First-principles data

We ran DFT (LDA) on TaC(11-20) surface (space group P6<sub>3</sub>mc) (film 8.6 angstroms in thickness) (remark: doubtful: the average over energy may be far from the value at the Fermi level itself, and can even change the other way) and found that its density of electronic states g(E) within roughly 0.2 eV on either side of the Fermi level is 0.483 states/eV per atom. When a (11-20)-cut slab of CrB<sub>2</sub> (with a thickness of about 7 Å) is calculated with DFT (PBE), the density of electronic states g(E) within roughly 0.2 eV on either side of the Fermi level is 0.687 states/eV per atom and the largest on-site spin moment is 0.000 Bohr magnetons.